DFT results

When the reaction Ru(dmpd)* + H2 → RuH* + Hdmpd on non-crystalline HfO2 (OH coverage 6.7 nm⁻²) carrying the O-Ru(dmpd)* fragment of O-H* + Ru(dmpd)2 → O-Ru(dmpd)* + Hdmpd (1.19 nm² surface unit cell) is calculated with r²SCAN+rVV10 (remark: a structure isn't fully relaxed; one patch of a glass that a learned potential made; the precursor's own reaction is doubtful; the reference surface relaxed to a lower form), the product-state length of the newly formed Ru–H bond is 1.55 angstrom.